Sr<sub>2</sub>ZrRuO<sub>6</sub> (C2/m, monoclinic); LDA; density of states within about 0.4 eV of the Fermi energy 0.415 states/eV per atom; largest local magnetic moment (spin contribution) 0.001 μB
GeSi<sub>7</sub> (R3, rhombohedral), neutral Si-on-Ge antisite, 32-atom cell; MS2; density of states within about 0.4 eV of the Fermi energy 0.066 states/eV per atom
Ni<sub>4</sub>GeSi<sub>3</sub> (Amm2, orthorhombic); LDA; density of states within about 0.4 eV of the Fermi energy 0.312 states/eV per atom
Fe<sub>2</sub>Si (diiron silicide) (I4/mmm, tetragonal), Sb-for-Si substitution, 1 in 9; r2SCAN+rVV10; density of states within about 0.4 eV of the Fermi energy 0.656 states/eV per atom; spin polarisation of the electronic states near the Fermi level -44.41 %; M<sub>tot</sub> per cell 38.28 μB; largest local magnetic moment (spin contribution) 2.314 μB
SrCaCu2O4 (I4/mmm), Au substituting for Cu, 25% Au; PBE; density of states within about 0.4 eV of the Fermi energy 0.177 states/eV per atom
InVO<sub>3</sub> (R32, rhombohedral), F-for-O substitution (2-fold site), 16.7% F; PW91; density of states within about 0.4 eV of the Fermi energy 0.338 states/eV per atom; spin polarisation of the electronic states near the Fermi level 85.09 %; M<sub>tot</sub> per cell 4.858 μB; largest local magnetic moment (spin contribution) 2.203 μB
D0c Pt<sub>3</sub>Al, neutral Al vacancy, 32-atom cell; PBEsol; density of states within about 0.4 eV of the Fermi energy 0.658 states/eV per atom
Ti<sub>2</sub>InN MAX phase; PBEsol; density of states within about 0.4 eV of the Fermi energy 0.513 states/eV per atom